Calculated properties

With PBEsol on HSE06 geometries, we obtain for N on O's site next to a vacancy of Ga in beta-Ga2O3 (space group C2/m) (charge +3, spin 1/2, on the Ga site with 4 O at a mean 1.84 Å and the O site with 3 Ga at a mean 1.91 Å, about Cs symmetry, nucleus: Ga with 5 O at 1.89 to 2.03 Å, 3.27 Å from the atom with the most spin, mean of 2 alike) a ⁶⁹Ga quadrupolar coupling constant CQ of 18.2 MHz and an atomic spin population (Voronoi partitioning) of 0.004 electrons.
Calculations on Ga-site Li (Li(Ga)) in wurtzite GaN (space group No. 186) (charge 0, spin 1, about Cs symmetry, nucleus: Ga with 4 N at 1.89 to 1.97 Å, 3.86 Å from the atom with the most spin, mean of 2 alike) with PBEsol on HSE06 geometries yield a ⁶⁹Ga quadrupolar coupling constant CQ of -16.8 MHz and an atomic spin population (Voronoi partitioning) of -0.001 electrons.
With HSE06 hybrid DFT, we obtain for interstitial O (O(i)) in InGaZnO4 (space group No. 10) (Ga and Zn ordered in rows, charge -1, spin 1/2, about Cs symmetry, nucleus: Ga with 5 O at 1.90 to 1.94 Å, 1.92 Å from the atom with the most spin) (remark: this charge is never the stable one; the state is in doubt) a ⁶⁹Ga quadrupolar coupling constant CQ of 15.8 MHz, a ηQ of 0.87, an atomic spin population (Voronoi partitioning) of -0.003 electrons, a local s-channel spin population (PAW-sphere projection) of -0.003 electrons, a net p-electron spin within the atom's projector augmented-wave sphere of -0.003 electrons and a Nd↑ − Nd↓ in the atom's PAW sphere of 0.001 electrons.